DFT results

Formula	Space group	Case	Method	Calculated E_g [eV]	experiment
B2 MnNi	-	-1% [001] uniaxial strain	PBEsol+DMFT	0.00	unstrained MnNi (L1_0, P4/mmm): band gap 0 eV (a metal, no gap)
AgCuIr₄	Amm2, no. 38	+1.2% [010] uniaxial strain	HISS+SOC	0.00	-
CoCuSe₂	P-4m2, no. 115	with the lattice vectors of MnCoSe₂	rVV10	0.00	-
Cr₅Si	Cmmm, no. 65	-	r²SCAN	0.00	-